* vacuum-separated ZrO2 (-101) slab containing 8 cation layers and constructed from the monoclinic structure (space group P21/c), under +3% biaxial strain, clean surfaces: r²SCAN+rVV10 (remark: not checked against measurements) spacing between cation layers 1 and 2 (counted from the surface, mean of both faces) 1.670 Å, spacing between cation layers 2 and 3 (counted from the surface, mean of both faces) 1.809 Å, spacing between cation layers 3 and 4 (counted from the surface, mean of both faces) 1.929 Å, spacing between cation layers 4 and 5 (counted from the surface, mean of both faces) 1.816 Å
* a free-standing (011) film of 6 cation layers cut from polar orthorhombic (Pca21) HfO2, polar axis c, bare: r²SCAN+rVV10 (remark: not checked against measurements; it may have no barrier to the lower form; only metastable) spacing between cation layers 1 and 2 (counted from the polarization's positive face) 1.708 Å, spacing between cation layers 2 and 3 (counted from the polarization's positive face) 1.836 Å, spacing between cation layers 3 and 4 (counted from the polarization's positive face) 1.678 Å, spacing between cation layers 4 and 5 (counted from the polarization's positive face) 1.979 Å, spacing between cation layers 5 and 6 (counted from the polarization's positive face) 1.481 Å
* vacuum-separated Hf0.5Zr0.5O2 (001) slab containing 7 cation layers and constructed from the monoclinic structure (space group P21/c), bare, with alternating planes of hafnium and zirconium: r²SCAN+rVV10 (remark: not checked against measurements) spacing between cation layers 1 and 2 (counted from the face with the higher vacuum level) 2.644 Å, spacing between cation layers 2 and 3 (counted from the face with the higher vacuum level) 2.633 Å, spacing between cation layers 3 and 4 (counted from the face with the higher vacuum level) 2.624 Å, spacing between cation layers 4 and 5 (counted from the face with the higher vacuum level) 2.625 Å, spacing between cation layers 5 and 6 (counted from the face with the higher vacuum level) 2.635 Å, spacing between cation layers 6 and 7 (counted from the face with the higher vacuum level) 2.643 Å
* 6-cation-layer brookite TiO2(001) slab in vacuum, indexed in a 9.2 × 5.4 × 5.1 Å basis, double-sided H2O adsorption, 5 per side per 50 Å² cell: r²SCAN+rVV10 (remark: not checked against measurements; some molecules are loosely bound and turn easily; sensitive to the arrangement of H) spacing between cation layers 1 and 2 (counted from the face with the higher vacuum level) 2.551 Å, spacing between cation layers 2 and 3 (counted from the face with the higher vacuum level) 2.562 Å, spacing between cation layers 3 and 4 (counted from the face with the higher vacuum level) 2.555 Å, spacing between cation layers 4 and 5 (counted from the face with the higher vacuum level) 2.574 Å, spacing between cation layers 5 and 6 (counted from the face with the higher vacuum level) 2.547 Å
* freestanding AlN thin film with (110) surfaces and 7 cation layers derived from the Fm-3m rocksalt structure, before adsorption: r²SCAN+rVV10 (remark: not checked against measurements) spacing between cation layers 1 and 2 (counted from the surface, mean of both faces) 1.208 Å, spacing between cation layers 2 and 3 (counted from the surface, mean of both faces) 1.541 Å, spacing between cation layers 3 and 4 (counted from the surface, mean of both faces) 1.398 Å
* substrate-free (010) film of beta-Ga2O3 (C2/m) made up of 10 cationic layers, indexed in a 12.2 × 3.0 × 5.8 Å basis, double-sided H2O adsorption, 2 per side per 69 Å² cell: r²SCAN+rVV10 (remark: not checked against measurements) spacing between cation layers 1 and 2 (counted from the surface, mean of both faces) 1.565 Å, spacing between cation layers 2 and 3 (counted from the surface, mean of both faces) 1.488 Å, spacing between cation layers 3 and 4 (counted from the surface, mean of both faces) 1.549 Å, spacing between cation layers 4 and 5 (counted from the surface, mean of both faces) 1.503 Å, spacing between cation layers 5 and 6 (counted from the surface, mean of both faces) 1.536 Å
* free-standing (0001) film of 4 cation layers cut from hexagonal (P-3m1) La2O3, indices based on a 3.9 × 3.9 × 6.1 Å unit cell, 2×2 supercell, coverage of 7 H2O per 53 Å² on each side: r²SCAN+rVV10 (remark: not checked against measurements; the film left that phase as it relaxed, and what it became depends on the search; the phase may yet survive in DFT) spacing between cation layers 1 and 2 (counted from the surface, mean of both faces) 3.409 Å, spacing between cation layers 2 and 3 (counted from the surface, mean of both faces) 3.131 Å